Calculated properties

Within DFT (r2SCAN), Pd_Ge at a Lomer edge dislocation in Ge (Fd-3m) (Burgers vector 1/2⟨110⟩, line along ⟨110⟩, glide plane (001), core structure: 5/7 ring, one defect per 16.1 Å of line) (remark: the crystal between the cell's cores is strongly sheared) is found to have a dNN(Pd), bulk, q = 0 of 2.40 Å, a Löwdin atomic charge on Pd in the bulk (q = 0) of 0.40 e and a relaxation volume in the bulk, charge state 0 of -1.5 Å3.

The reaction Zr-O + HCl → Zr-Cl + H-O of one molecule with one Zr-O bond in amorphous phase of Zr2Al2O7 (for one 2.17 Å bond chosen as representative, with 8 O around the Zr under attack and 1 Al plus 2 Zr around the leaving O, at 97° and 112° to the bond) was studied in r2SCAN+rVV10 (remark: a learned potential made the glass; other bonds change too; the molecule splits at another bond first; the attacked bond doesn't fully break), where its ZPVE contribution to the reaction energy ΔEr (w.r.t. the gas-phase reactant and guest-free glass) equals 0.20 eV.

A Hf-for-Al substitution adjacent to a La-for-Al substitution in α-Al2O3 (R-3c) (charge 0, spin 1/2, about C3 symmetry, nucleus: Al with 6 O at 1.82 to 1.99 Å, 2.89 Å from the atom with the most spin, mean of 3 alike) was studied in hybrid DFT (HSE06) (remark: the isotropic part lacks core polarization), where its principal ²⁷Al hyperfine coupling of smallest magnitude equals 4.77 MHz, its intermediate-magnitude principal component of A(²⁷Al) equals 4.94 MHz and its aluminum-27 A-tensor principal value with the largest magnitude equals 6.17 MHz.

Within HSE06 on r2SCAN+rVV10 geometries, tetragonal (P42/nmc) Hf0.5Zr0.5O2 with Ba on 6.25% of the cation sites and compensating vacancies on 3.12% of the O sites (clamped to the polar phase's (001) plane at +2% biaxial strain, in its own lowest orientation, one quasi-random Hf15Zr15Ba2O62 cell) (remark: the same calculation in r2SCAN+rVV10 missed its lab check; the tetragonal cell is distorted, and is tetragonal only on average) is found to have an energy above the polar Pca2_1 film of -0.3 meV per formula unit.

CH3C(CH2)CH3 adsorbed on the Si-terminated Mo3Si(110) surface precovered with 14.8 Si atoms/nm² (A = 1.35 nm²) was studied in r2SCAN+rVV10//rev-vdW-DF2 (remark: the same calculation in rev-vdW-DF2 missed its lab check on clean surfaces; the surface itself rearranges; the layer rearranges into a higher form than its reference, and a lower one may exist; an adsorbed state may be short-lived; the layer has a lower arrangement that the search missed; it binds differently on the clean surface), where its E_ads − E_ads(clean surface), positive if weaker equals -0.99 eV.

A Zn atom (bonded to 5 O; to 4 O without the defect; 3.91 Å from the defect) at an O vacancy (charge +2; the missing O was bonded to 2 Ga and 2 Zn; nearest metals Ga at 2.1 Å, Zn at 2.2 Å, Zn at 2.5 Å, Ga at 2.6 Å and Ga at 3.4 Å) in In-Ga-Zn oxide (amorphous, 1:2:1 metal atomic ratio) was studied in LAK on r2SCAN geometries (remark: such values missed their lab check; a learned potential made the glass), where its ⁶⁷Zn quadrupole coupling C_Q (eQV_zz/h) equals -24.2 MHz.

Within transition-state theory on r2SCAN+rVV10, the reaction Si-O + HBr → Si-Br + H-O of one molecule with one Si-O bond in Si28B6P4O75 model of BPSG with three B and two P for every 14 Si (for a single site chosen for its low-energy transition state, bond length 1.62 Å, the Si under attack bound to 4 O and the departing O to 1 B and 1 Si at 123° to that bond) (remark: not checked against measurements; the glass is a bond-switching model; rough, as the saddle's unstable mode wasn't resolved; a higher saddle may lie on the way; no tunnelling or back reaction) is found to have a log10(A/s⁻¹) at 900 °C (ZPE term included in A) of 11.3.

A Ta-for-Sn substitution adjacent to a Zn-for-Sn substitution in cassiterite (SnO2) (charge +1, spin 1, about C1 symmetry, nucleus: Sn with 6 O at 2.02 to 2.21 Å, 3.69 Å from the atom with the most spin) was studied in r2SCAN on HSE06 geometries, where its ∫(ρ↑ − ρ↓) dV over the atom's Voronoi cell equals -0.008 electrons.